{"compound": "InIr2Sr6", "space_group": "Immm", "method": "r²SCAN", "net magnetic moment [μB per atom]": 0.23}